Computed values

We ran MACE-MPA-0 (machine-learned potential) on Li₃VS₃Se [R3m, no. 160] and found that its elastic stiffness coefficient c44 is 10.61 GPa, its ν_VRH is 0.246, its polycrystalline longitudinal sound velocity is 3.537 km/s, its speed of sound (shear waves, polycrystal) is 2.051 km/s and its Debye temperature from elastic constants is 222.2 K.

We ran r²SCAN on VCr₂Rh₉ [P3̄m1, no. 164] (remark: without LO-TO splitting) and found that its maximum zone-center phonon frequency (no LO-TO splitting) is 267 1/cm.

We ran PET-OMAD-S (machine-learned potential) on VSn [R3̄m, no. 166] and found that its energy relative to the P6/mmm phase is 319.1 meV per atom.

We ran HSE06 on K₃LuBr₆ [R3, no. 146] and found that its calculated direct gap Eg,dir is 5.782 eV.

When InSeF [C2/m, no. 12] is calculated with AFQMC, the E_coh is 3.560 eV per atom.

When MgAu₂Sn [Fm3̄m, no. 225] is calculated with PET-OMat-S (machine-learned potential), the mean atomic volume is 20.0 Å^3/atom.

We ran PBEsol+DMFT on ZrTiCuIn [P4mm, no. 99] and found that its largest paramagnetic-state d-shell local moment at long times is 0.372 μ_B, its largest equal-time local magnetic moment of any d shell is 1.712 μ_B and its quasiparticle mass enhancement is 1.216.

We ran G0W0+BSE on Ca₃SSe₂ [Immm, no. 71] and found that its exciton binding energy (lowest direct state) is 0.373 eV and its 589 nm refractive index with excitonic contributions included is 2.285.

When TaVTi4Ga2 [I4/mmm] (-2% biaxial strain in the (001) plane) is calculated with r²SCAN, the density of states within about 0.2 eV of the Fermi energy is 0.924 states/eV per atom, the spin polarisation of the electronic states near the Fermi level is -7.96 %, the maximum site-projected spin moment is 1.943 μ_B, the strain energy Es is 0.288 meV per atom and the avg. in-plane stress (+ = tension) is -0.447 GPa.

We ran PET-OMAD-S (machine-learned potential) on RuSbAs [P21/c] (remark: without LO-TO splitting) and found that its maximum zone-center phonon frequency (no LO-TO splitting) is 278 1/cm.

We ran r²SCAN on beta-strontium disilicide [I4₁/amd, no. 141] (remark: doubtful) and found that its c-axis unscreened plasma energy is 2.801 eV.

We ran HISS+SOC on Ga₆P₂AsSb₃ [P3m1, no. 156] and found that its mean atomic volume is 24.4 Å^3/atom.